DFT results

PBEsol predicts that Mn2GaAlSn2 (space group P4mm) (NSP calculation) has a density of states within about 0.4 eV of the Fermi energy of 1.121 states/eV per atom.
PBE gives MgZnIn4N4F4 (space group F-43m) (with the lattice vectors of MgZnSc4N4F4) (remark: doubtful) a density of states within about 0.4 eV of the Fermi energy of 0.211 states/eV per atom.
r²SCAN gives ZrWB4 (space group P-6m2) (remark: doubtful: it includes the strain energy of another functional's geometry) a ΔHf of -0.5 eV/atom.
PBEsol gives Ag4FCl3 (space group P4/mmm) an average electron effective mass of 0.28 mₑ.